* asymmetric 40.5° grain boundary (5 -14 3)/(-5 -13 6) (Σ23) in bcc Ta: RPBE (remark: not checked against measurements) grain-boundary energy γ<sub>GB</sub> 1.28 J/m2